r2SCAN+D3(BJ) predicts that monoclinic InSbSe3 (space group P21/m, monoclinic) has a volume of 27 Å³ per atom.
PET-MAD-S 1.6 (machine-learned potential) predicts that tetragonal KLi2NaTe2 (space group P4mm, tetragonal) has a volume of 28 Å³ per atom.
r²SCAN gives rhombohedral AlAsInP (space group R3m, rhombohedral) a volume of 24 Å³ per atom.
r²SCAN gives triclinic O3S3SbScZn2 (space group P1, triclinic) a volume of 16 Å³ per atom.
SCAN+rVV10 gives tetragonal CdF6Tl2Zn (space group P4/mmm, tetragonal) (P = 6 GPa) a volume of 14 Å³ per atom.
CHGNet 0.3.0 (machine-learned potential) gives orthorhombic TaW5 (space group Cmmm, orthorhombic) a volume of 16 Å³ per atom.
r²SCAN gives orthorhombic Mg2O4Zr (space group Pbam, orthorhombic) a volume of 11 Å³ per atom.
r²SCAN gives tetragonal Mg2SbSc (space group P4/mmm, tetragonal) a volume of 22 Å³ per atom.
HSE06 gives Mg3Pd6Ag2Au (space group C2/m) (-0.8% biaxial strain in the (001) plane) a volume of 16 Å³ per atom.
LDA predicts that cubic Rh3Ru (space group Pm-3m, cubic) has a volume of 13 Å³ per atom.
LDA gives monoclinic Br2PtS (space group P21/m, monoclinic) (-2% isotropic strain within the (100) plane) a volume of 22 Å³ per atom.
HSE06 gives Rh5Cd (space group P4/mmm) a volume of 14 Å³ per atom.